We ran DFT (r2SCAN) on YNb2O5N in P21/c and found that its volume is 12.3 Å³/atom.
When Ti9C2N4 in P-3c1 is calculated with DFT (r2SCAN), the volume is 11.4 Å³/atom.
When MnCu5 intermetallic in C2/m is calculated with DFT (r2SCAN), the volume is 12.0 Å³/atom.
When zirconium manganese silicide (ZrMnSi) in Pnma is calculated with DFT (r2SCAN), the largest atomic moment is 2.62 μB and the magnetisation is 0.52 T.
When manganese fluoride (MnF4) in I41/a is calculated with r2SCAN+U, the volume is 12.1 Å³/atom.
When Fe13Si2 in P-1 is calculated with DFT (r2SCAN), the bulk modulus is 171 GPa.
We ran r2SCAN+rVV10 on the (11-20) surface of Hg3Te2S in P3m1 and found that its surface energy is 0.22 J/m2.
We ran DFT (r2SCAN) on La5Ag3 in P4/mmm and found that its shear modulus is 20 GPa and its Young's modulus is 51 GPa.
When Ba2SnSe3F2 in Pnma is calculated with r2SCAN+rVV10, the bulk modulus is 43 GPa.
We ran r2SCAN+U on lanthanum molybdenum oxide (La3Mo14O30) in P1 and found that its largest atomic moment is 1.66 μB, its magnetisation is 0.00 T and its lead of parallel spins over the best other order is -72 meV per magnetic atom.
When CaPt6Ga4 intermetallic in P-6m2 is calculated with DFT (r2SCAN), the formation energy is -0.81 eV/atom.
When the (11-23) surface of Hg5Te4S in R3m is calculated with r2SCAN+rVV10, the surface energy is 0.27 J/m2.
When Sr2CdTeO6 in P21/c is calculated with DFT (r2SCAN) (remark: without LO-TO splitting), the highest zone-center phonon frequency is 718 cm-1.
When ZrAuIn intermetallic in F-43m is calculated with hybrid DFT (HSE06), the calculated least direct gap is 0.88 eV.
When the (11-2) surface of Fe13Co2 intermetallic in C2/m is calculated with DFT (r2SCAN), the surface energy is 2.73 J/m2.
When ThZr2Co9 intermetallic in R-3m is calculated with the RPA on the volume (on r2SCAN's orbitals), the volume by the RPA is 14.04 Å³ per atom.
When TcNi intermetallic in P4/mmm is calculated with DFT (r2SCAN), the bulk modulus is 274 GPa.
We ran DFT (r2SCAN) on the (001) surface of NiRu3Ga4 intermetallic in Pmmm (no spin) and found that its surface energy is 1.82 J/m2.
We ran the RPA on the volume (on r2SCAN's orbitals) on scandium copper silicide (ScCuSi) in Pnma and found that its volume by the RPA is 15.63 Å³ per atom.
We ran hybrid DFT (HSE06) on Ba2BeN2 in I4/mmm and found that its calculated band gap is 1.71 eV.
When rhodium zinc arsenide (Rh4Zn3As) in Im-3m is calculated with r2SCAN+rVV10, the net magnetic moment is 0.00 μB/atom.
When manganese iron oxide (Mn23FeO32) in P-1 is calculated with r2SCAN+U, the net magnetic moment is 0.34 μB/atom.
We ran G0W0 with the Wannier-Mott model (from r2SCAN) on RbGeICl2 in Cm (remark: with the binding by the Wannier-Mott model) and found that its calculated optical gap by G0W0 and the Bethe-Salpeter equation is 1.96 eV and its energy of the lowest direct exciton by G0W0 and the Bethe-Salpeter equation is 1.96 eV.
We ran DFT (r2SCAN) on scheelite-type YVO4(114) surface and found that its surface energy is 1.00 J/m2.